Simulation summary

We ran PBEsol on NaCl-type yttrium monosulfide and found that its electrons' mean free path at 300 K is 5.158 nm.

When 3R-calcium disilicide (uniaxially strained by -2.4% along [11-20]) is calculated with PBEsol, the electrons' mean free path at 300 K is 13.88 nm.